Calculated properties

When Y3InO (space group I4/mmm, no. 139) is calculated with r2SCAN meta-GGA, the log-log slope of magnetic moment versus volume is 0.59 and the bulk modulus of elasticity is 72.9 GPa.
We ran r2SCAN meta-GGA on Ti2FeAs (space group P21/m) and found that its log-log slope of magnetic moment versus volume is 2.05 and its bulk modulus of elasticity is 128 GPa.
When CuPd2F11 (space group Ibam, no. 72) is calculated with r2SCAN+rVV10, the log-log slope of magnetic moment versus volume is -0.95 and the bulk modulus of elasticity is 10.8 GPa.
We ran r2SCAN meta-GGA on Fe3Al5 (space group P4/mmm) and found that its log-log slope of magnetic moment versus volume is 5.67 and its bulk modulus of elasticity is 123 GPa.
When Nb3Co3C (space group Fd-3m) is calculated with r2SCAN meta-GGA, the log-log slope of magnetic moment versus volume is 1.50 and the bulk modulus of elasticity is 199 GPa.
We ran r2SCAN+U on MnAlIrO6 (space group P-31c, no. 163) and found that its log-log slope of magnetic moment versus volume is 2.20 and its bulk modulus of elasticity is 167 GPa.
We ran r2SCAN+U on Sr2CoPdO5 (space group Cmc21, no. 36) and found that its log-log slope of magnetic moment versus volume is -0.06 and its bulk modulus of elasticity is 78.0 GPa.
We ran r2SCAN meta-GGA on MgTi2Fe8Ga (space group R3m, no. 160) and found that its log-log slope of magnetic moment versus volume is 1.61 and its bulk modulus of elasticity is 112 GPa.
When HfFeP (space group Pnma, no. 62) is calculated with r2SCAN meta-GGA, the log-log slope of magnetic moment versus volume is 1.94 and the bulk modulus of elasticity is 169 GPa.
When Fe3Pt5 (space group Cmmm, no. 65) is calculated with r2SCAN meta-GGA, the log-log slope of magnetic moment versus volume is 0.37 and the bulk modulus of elasticity is 229 GPa.
When Sr2CoSbN (space group P4/mmm, no. 123) is calculated with r2SCAN meta-GGA, the log-log slope of magnetic moment versus volume is 0.22 and the bulk modulus of elasticity is 58.5 GPa.
We ran r2SCAN+U on Ag2NiF5 (space group Pbam, no. 55) and found that its log-log slope of magnetic moment versus volume is 0.02 and its bulk modulus of elasticity is 70.0 GPa.